Crystal; System; Method; Remark; (+1/-1) charge transition level above the VBM of orthorhombic Hf₀.₅Zr₀.₅O₂ [eV]; Transition level below conduction band of orthorhombic Hf0.5Zr0.5O2 (+1/-1) [eV]; Trap energy E_T − E_V for the +1/-1 transition, with respect to the a-SiO₂ valence band [eV]; Depth of the (+1/-1) defect level below the conduction band edge of amorphous SiO₂ [eV]
interstitial H near the interface of orthorhombic Hf0.5Zr0.5O2(100) on amorphous SiO2; 2.7 Å into the amorphous SiO2 from interface 2, bonded to 1 O at charge +1, bonded to 1 Si + 1 Zr at charge -1; HSE; "one site in one model; its depth differs with its charge; this method missed its lab check"; 4.44; 1.12; 4.96; 2.51